First-principles data

- A15 Nb3Te (110) covered by tetragonal FePt (100): r2SCAN+rVV10 work of interfacial separation 4.88 J m⁻², closest atomic contact across the interface 2.62 Å, work function of the film minus that of the substrate 1.37 eV
- amorphous Si0.8Al0.2O1.9 on GaN: r2SCAN with hybrid band edges (remark: a learned potential made the glass; this method failed a lab check: barrier for electrons) electron injection barrier 3.688 eV
- Cd(0001) on Ni2B(112) (CuAl2 structure): r2SCAN+rVV10 work of separation (WoS) 2.41 J m⁻², work of adhesion W_ad (at most 2γ_metal) 0.92 J m⁻², Young–Dupré contact angle 0 degrees, interfacial separation 1.71 Å
- cubic BAs (110) covered by rhombohedral Al2O3 (01-12): r2SCAN+rVV10 work of interfacial separation 1.10 J m⁻², closest atomic contact across the interface 1.50 Å, interface dipole potential step ΔV -1.75 eV
- monoclinic TaSb2 (10-1)/cubic Rb2S (111): r2SCAN+rVV10 with HSE06 band edges (remark: this method failed a lab check: a barrier's change between two metals on one substrate) Schottky barrier Φ_n 1.85 eV, Schottky barrier Φ_p 1.11 eV
- InP/In0.375Ga0.625As0.875P0.125 on InP(001): HSE06+SOC ΔE_c (second layer relative to the first layer) -0.231 eV, ΔE_v (first layer relative to the second layer) -0.470 eV, theoretical band gap of the first layer 1.384 eV, theoretical band gap of the second layer 0.683 eV
- interface of SrHf0.5Ti0.5O3 with Ba0.5Ca0.5TiO3 grown on Ba0.5Ca0.5TiO3(001): a dielectric-dependent hybrid+SOC (remark: this method failed a lab check: barrier for electrons) ΔE_c (second layer relative to the first layer) -0.903 eV
- cubic ZnSe (110) covered by hexagonal WSe2 (0001): r2SCAN+rVV10 work of interfacial separation 0.25 J m⁻², closest atomic contact across the interface 3.52 Å, interface dipole potential step ΔV -0.05 eV